Simulation summary

| compound | symmetry | theory | remark | result |
|---|---|---|---|---|
| AcSBr | P4/nmm | DFT (PBEsol) | - | ⟨ε_∞⟩ 5.027; n_∞ (orientational average) 2.242; birefringence Δn (n_e − n_o) -0.096 |
| Zn5SSe3Te | Imm2 | DFT (PBEsol) | doubtful | ⟨ε_∞⟩ 7.597; κ_l,avg (300 K) 10.67 W/m·K; isotropic average of the lattice thermal conductivity tensor at room temperature in the absence of isotopic disorder 11.02 W/m·K; n_∞ (orientational average) 2.756 |